First-principles data

crystal & symmetry & system & functional & wave-like tunneling fraction of the lattice thermal conductivity at 300 K from the Boltzmann transport equation in r2SCAN with the mass of one element altered [%] & Γ$_{4ph}$/Γ$_{total}$ of heat-carrying phonons at 300 K (r2SCAN, BTE, mass of one element changed) [%] & mean free path above which phonons carry half of the heat at 300 K (Boltzmann transport equation, r²SCAN, altered mass for one element) [nm] & r2SCAN phonon thermal conductivity in the a direction at 300 K from Boltzmann transport theory with one element's mass artificially altered [W/mK] & κ$_L$ along b at 300 K (r2SCAN, phonon BTE, modified mass for one element) [W/mK] & κ$_{ph}$ ∥ c (300 K, phonon BTE, DFT-r2SCAN, modified mass for one element) [W/mK] \\
\hline
Cu2HgSiTe3S & Cm & temperature: 300, mass of: Hg, mass: 65.4 & Boltzmann equation in r2SCAN, with Hg's mass set to 65.4 & 6.26 & 28.1 & 56.1 & 1.48 & 1.80 & 1.40 \\